DFT results

Titanium at the tantalum position (Ti_{Ta}) in TaVAl6 (P4/mmm) (site fraction 1/4) was studied in PBEsol, where its DOS near E_F (about ±0.4 eV) equals 0.284 states/eV per atom.
Within r²SCAN, Sn3PbSSe2Te (I4/mmm) (remark: doubtful: the cell and its end members may not have kept one structure) is found to have a mixing energy relative to Sn4SSe2Te and Pb4SSe2Te in the P4/mmm structure of 1.486 meV per atom.
Ge substituting for In in ScIn2Hf4N7 (C2/m) (1 in 4) was studied in LDA, where its DOS near E_F (about ±0.4 eV) equals 0.181 states/eV per atom.
CaAg2Sn2 (Fmmm) was studied in HSE06, where its average volume per atom equals 24.7 Å³ per atom.
Scandium at the nickel position (ScNi) in spinel nickel germanate (site fraction 1/8) was studied in HSE06 (remark: doubtful: the moment doesn't fit the electron count, so bands are partly filled on this k-mesh), where its computed widest band gap in the vicinity of the Fermi level equals 3.498 eV, its computed ε(lowest unoccupied) − ε(highest occupied) equals 0.000 eV, its net magnetic moment of the simulation cell (spin only) equals 13.25 Bohr magnetons and its maximum local spin moment equals 1.726 Bohr magnetons.
Within HSEsol, TaRh3 (P6_3/mmc) is found to have a DOS near E_F (about ±0.4 eV) of 0.499 states/eV per atom.
Within HSE06, the TiTaMoIr (1 1 0) surface (F-43m) (slab thickness = 4.4 Å) is found to have a WF of 4.42 eV.
Aluminum at the lead position (AlPb) (site 3 of 3) in Pb3Cd4S5Se2 (P1) (site fraction 1/6) was studied in MS1 (remark: doubtful: it includes the strain energy of another functional's geometry), where its ΔE_sub equals -0.27 eV.
TaNb2WS8 (Pmm2) was studied in HISS+SOC, where its DOS near E_F (about ±0.4 eV) equals 0.341 states/eV per atom.
A neutral vacancy on the oxygen sublattice (VO) (site 2 of 5) in Sc2AlNbO7 (Cm) (33-atom supercell, referenced to the pure elements) was studied in PBEsol, where its formation energy equals 6.26 eV.
Within r²SCAN, Na2InRhSe4 (P2/m) is found to have a mixing energy relative to NaRhSe2 and NaInSe2 in the R-3m structure of 19.79 meV per atom.
InGa2Al3SbP5 (R3) was studied in PET-OMAD-S+D3(BJ) (machine-learned potential), where its elastic stiffness constant C44 equals 30.40 GPa, its ω_max(Γ) of the simulation cell equals 447.4 cm^-1, its mixing energy relative to InGa2Al3Sb6 and InGa2Al3P6 in the R3 structure equals 27.03 meV per atom, its ν_H equals 0.293, its estimated Vickers hardness (empirical correlation) equals 5.529 GPa and its polycrystalline longitudinal elastic wave velocity v_l equals 5.665 km/s.
WRh3 (P6_3/mmc) was studied in optB88-vdW, where its DOS near E_F (about ±0.4 eV) equals 0.723 states/eV per atom.
Pb2TiSnO6 (P4/mmm) was studied in DD-r²SCANH, where its computed band gap equals 3.92 eV.
Within MACE-MPA-0 (machine-learned potential), AuCu2 (I4/mmm) is found to have a ΔE_f of -0.02 eV/atom.
Ge substituting for Si (site 1 of 5) in CoNi4Si10 (C2/m) (1 in 30) was studied in LDA (remark: doubtful: it includes the strain energy of another functional's geometry), where its ΔE_sub equals 0.59 eV.
Within r²SCAN, InGa2As3 (C222_1) is found to have an average volume per atom of 24.5 Å³ per atom.
A neutral vacancy on the arsenic sublattice (VAs) in Ba4Au2AsP (P2/m) (32-atom supercell) was studied in HSE06 (remark: doubtful: the moment doesn't fit the electron count, so bands are partly filled on this k-mesh), where its computed widest band gap in the vicinity of the Fermi level equals 0.517 eV, its computed ε(lowest unoccupied) − ε(highest occupied) equals 0.000 eV, its net magnetic moment of the simulation cell (spin only) equals 0.500 Bohr magnetons and its maximum local spin moment equals 0.005 Bohr magnetons.
MgPbSSe (P-6m2) was studied in PET-OMat-S (machine-learned potential), where its ΔE_f equals -0.86 eV/atom.
Within PBEsol, a neutral vacancy on the sulfur sublattice (VS) (site 4 of 8) in Mg2CdZnS4 (P3m1) (48-atom supercell, referenced to the pure elements) is found to have a formation energy of 3.31 eV.
Vanadium at the molybdenum position in YMoN3 (C2/c) (site fraction 1/8) was studied in HSE06, where its unit-cell parameter a equals 10.90 Å, its cell length b equals 9.455 Å, its lattice constant c equals 6.198 Å, its average nearest-neighbor distance at the 4-coordinate dopant site equals 1.787 Å and its lattice volume change on a per-atom basis equals -0.899 %.
Within HSEsol, the (010) surface of Pd8Ga2Ge (Immm) (10.5 Å film) is found to have a DOS near E_F (about ±0.2 eV) of 0.288 states/eV per atom.
Within LDA, CaMgC3 (Pmn2_1) is found to have a hole effective mass m_h* harmonically averaged over directions of 1.545 m0, a G_Hill of 27.98 GPa, an E_Hill of 75.11 GPa, an ω_max(Γ) of the simulation cell of 1797 cm^-1, a ν_H of 0.342 and a polycrystalline longitudinal elastic wave velocity v_l of 7.009 km/s.
Within AM05, the Ca2PN3 (0 0 1) surface (Cmce) (slab thickness = 5.6 Å) is found to have an EA of 1.23 eV.